Simulation summary

| formula | space group | functional | shear modulus [GPa] | Young's modulus [GPa] |
|---|---|---|---|---|
| ScZr₂B₄N | R3m, rhombohedral | DFT (r2SCAN) | 211 | 485 |